Calculated properties

Calculations on NbMnN (I-4m2) (on the lattice of VMnN) with r2SCAN meta-GGA yield a net magnetic moment μ of 0.58 μB per atom.
With vdW-DF, we obtain for sodium manganese dioxide (NaMnO$_2$) (P$\bar{1}$, #2) ([001] axis strained uniaxially by +1%) a net magnetic moment μ of 0.00 μB per atom.
Calculations on LiNbO3-type manganese metastannate (at 2.5 GPa) with r2SCAN meta-GGA yield a net magnetic moment μ of 1.00 μB per atom.
Calculations on V$_3$CrO$_8$ (Cmmm, #65) ((001) biaxial strain, ε$_∥$ = +1.5%, ε$_⊥$ = 0) with DFT (PBEsol) yield a net magnetic moment μ of 0.41 μB per atom.
With RPBE, we obtain for cementite (iron carbide) (Pnma, #62) (+2% strain along [001], no Poisson relaxation) a net magnetic moment μ of 1.47 μB per atom. As measured, unstrained Fe3C (cementite, Pnma) has a saturation moment per atom of 1.2 μB (291 K, average per Fe atom at 18 C).
With PBE+U, we obtain for Cu$_3$Fe$_2$CoO$_6$ (C2/m, #12) a net magnetic moment μ of 1.00 μB per atom.
With PBE+U, we obtain for Na$_2$CaCoF$_7$ (Ima2, #46) a net magnetic moment μ of 0.36 μB per atom.
Calculations on IrCo2 (P3m1) (-1% biaxial strain in the (0001) plane) with DFT (PBE) yield a net magnetic moment μ of 0.00 μB per atom.
With PBE+U, we obtain for La$_8$Ni$_3$MnO$_{17}$ (C2, #5) a net magnetic moment μ of 0.31 μB per atom.
Calculations on NaMgVF$_6$ (P$\bar{3}$1c, #163) with PBE+U yield a net magnetic moment μ of 0.22 μB per atom.
With DFT-LDA, we obtain for cobalt aluminate (CoAl$_2$O$_4$) (Fd$\bar{3}$m, #227) (remark: not the ground state) a net magnetic moment μ of 0.43 μB per atom.
Calculations on La2MnAlO6 (P4/mmm) (at 12 GPa) with PW91 (remark: doubtful) yield a net magnetic moment μ of 0.35 μB per atom.
With DFT (PBEsol), we obtain for vanadium dioxide (VO$_2$) (I4$_1$/amd, #141) a net magnetic moment μ of 0.33 μB per atom.
With DFT (PBE), we obtain for FeCo$_6$Ni (Pm, #6) a net magnetic moment μ of 1.60 μB per atom.
Calculations on CuMn2AsSe4 (Cm) (+2% biaxial strain in the (001) plane) with DFT-LDA yield a net magnetic moment μ of 0.00 μB per atom.
With DFT (PBE), we obtain for TiLuO3 (P3m1) (at 5 GPa) a net magnetic moment μ of 0.20 μB per atom.
With LAK, we obtain for ThCr2Si2-type BaCo$_2$As$_2$ (I4/mmm, #139) (alternating spin-up and spin-down (100) planes) a net magnetic moment μ of 0.00 μB per atom.
Calculations on FePtNi (P3m1, #156) ((0001) plane strained biaxially by +2%) with DFT-LDA yield a net magnetic moment μ of 1.24 μB per atom.
Calculations on hexagonal manganese telluride ((0001) plane strained biaxially by +1.6%) with WC yield a net magnetic moment μ of 0.00 μB per atom.
Calculations on Y$_4$Ni$_{13}$C$_4$ (Cmmm, #65) with DFT (PBE) yield a net magnetic moment μ of 0.00 μB per atom.
With r2SCAN meta-GGA, we obtain for Mn$_2$GaB (Pmn2$_1$, #31) a net magnetic moment μ of 1.19 μB per atom.
Calculations on a 2D slab of CrFeBr$_6$ (biaxially strained in plane by +0.8%) with revPBE (remark: not the ground state) yield a net magnetic moment μ of 1.00 μB per atom.
Calculations on Pt5Ni3 (Cmm2) (+1% biaxial strain in the (100) plane) with DFT (PBE) yield a net magnetic moment μ of 0.50 μB per atom.
Calculations on manganese niobate (MnNb$_2$O$_6$) (P4$_2$/mnm, #136) with r2SCAN meta-GGA yield a net magnetic moment μ of 0.56 μB per atom.
Calculations on CoFeF$_5$ (P2$_1$/c, #14) with PBE+U yield a net magnetic moment μ of 0.00 μB per atom.
With AM05, we obtain for MnPtAgGe (F-43m) (on the lattice of MnCoAgGe) a net magnetic moment μ of 0.97 μB per atom.
Calculations on NaCl-type iron mononitride with r2SCAN meta-GGA (remark: not the ground state) yield a net magnetic moment μ of 1.69 μB per atom.
With DFT (PBE), we obtain for Mg7FeRh3Cu3 (P63/mmc) a net magnetic moment μ of 0.16 μB per atom.
Calculations on K2Ti6V2O17 (C2/m) with r2SCAN meta-GGA yield a net magnetic moment μ of 0.07 μB per atom.
With DFT (PBE), we obtain for CaCoNiP2 (I-4m2) (+3.6% uniaxial strain along [001]) a net magnetic moment μ of 0.20 μB per atom.
With DFT (PBE), we obtain for MnFe$_2$Ni$_3$ (Pmma, #51) a net magnetic moment μ of 1.59 μB per atom.
Calculations on PtPdNi$_2$ (C2/m, #12) (+2% strain along [100], no Poisson relaxation) with BLYP yield a net magnetic moment μ of 0.53 μB per atom.